Computed values

compound, symmetry, case, theory, remark, isotropic ¹⁷O hyperfine coupling a [MHz], axial ¹⁷O hyperfine coupling b (A∥ = a + 2b) [MHz], quadrupole coupling eQVzz/h of ¹⁷O [MHz], net spin on the atom (in its Voronoi cell) [electrons]
ferroelectric orthorhombic HfO₂, -, "H–Ti complex (Hᵢ–Ti_{Hf}), charge -3, spin 1, about C1 symmetry, nucleus: O with 3 Hf at 2.11 to 2.18 Å and 1 Ti at 2.18 Å, 2.18 Å from the atom with the most spin", DD-PBE0 on HSE06 geometries, the electron may be partly the host's own, 2.26, 0.53, -1.46, 0.032
alpha-Al2O3, R-3c, "C on Al's site next to Zn on Al's site, charge +1, spin 1/2, about C1 symmetry, nucleus: O with 3 Al at 1.77 to 1.87 Å, 2.58 Å from the atom with the most spin", PBEsol on HSE06 geometries, -, -9.16, -11.1, 3.71, 0.069